zinc monosulfide in No. 216 (stretched along [111], otherwise unconstrained) was studied in r²SCAN, where its separation of the zinc–sulfur neighbours most extended by the load at 0% applied tensile strain equals 2.335 angstrom, its separation of the zinc–sulfur neighbours most extended by the load at 1% applied tensile strain equals 2.346 angstrom, its separation of the zinc–sulfur neighbours most extended by the load at 2.5% applied tensile strain equals 2.362 angstrom, its separation of the zinc–sulfur neighbours most extended by the load at 5% applied tensile strain equals 2.394 angstrom, its separation of the zinc–sulfur neighbours most extended by the load at 7.5% applied tensile strain equals 2.435 angstrom and its separation of the zinc–sulfur neighbours most extended by the load at 10% applied tensile strain equals 2.489 angstrom.